| compound | system | functional | remark | change in vacuum level on surface modification, aligned to the potential in the slab interior [eV] |
|---|---|---|---|---|
| HCl-adsorbed hydroxylated hexagonal La2O3(0001) (3.3 HCl nm⁻², rearranged OH termination) | cell area 1.20 nm² | rev-vdW-DF2//r2SCAN+rVV10 | a rebuilt layer, which a real surface needn't reach | 1.54 |